{"formula": "GeO₈Si₃", "sg": "C2", "case": "biaxially strained by -2.25% in the (001) plane", "xc": "PBE", "a-axis lattice constant [angstrom]": 7.044, "lattice parameter b [angstrom]": 7.041, "c [angstrom]": 7.105, "ρ [g/cm³]": 2.685, "average nearest-neighbor distance ⟨dNN⟩ [angstrom]": 1.639, "shortest bond length from Ge to its first coordination sphere [angstrom]": 1.754}
{"formula": "GeSi₃Ti₄", "sg": "Cmmm", "xc": "PET-OMAD-S (machine-learned potential)", "average volume per atom [A^3/atom]": 14.5}
{"formula": "vacancy-ordered double perovskite Br₆K₂Os", "case": "under uniaxial strain of +2% in the [001] direction, other dimensions fixed", "xc": "PBEsol", "net magnetic moment μ [μB/atom]": 0.22}
{"formula": "Ga₄SSe₂Te", "sg": "Cm", "case": "biaxially strained by -1.2% in the (001) plane", "xc": "PBEsol", "me* [m_e]": 0.17}
{"formula": "BaO₆Ru₂Sr", "sg": "Imm2", "case": "biaxially strained by +0.8% in the (001) plane", "xc": "PBE", "electronic DOS in a window of about ±0.2 eV centered on the Fermi energy [states/eV per atom]": 0.383, "spin polarization near the Fermi level [%]": -43.67, "maximum spin magnetic moment on a single atom [Bohr magnetons]": 1.335, "ΔE vs. the undeformed cell [meV/atom]": 1.229, "average in-plane stress (tensile positive) [GPa]": 2.135}
{"formula": "Al₄As₄GaSb", "sg": "R3m", "case": "biaxially strained by -0.8% in the (0001) plane", "xc": "GFN1-xTB (tight binding)", "average volume per atom [A^3/atom]": 22.6}
{"formula": "cubic BaO₃Zr", "case": "at 3 GPa", "xc": "SevenNet-0 (machine-learned potential)", "lowest zone-center optical phonon frequency (negative if imaginary) [cm^-1]": 92.25}
{"formula": "GeSi₃", "sg": "Pmn2₁", "case": "+3% (010) biaxial strain, out-of-plane dimension fixed", "xc": "GFN1-xTB (tight binding)", "theoretical Eg (direct) [eV]": 0.427}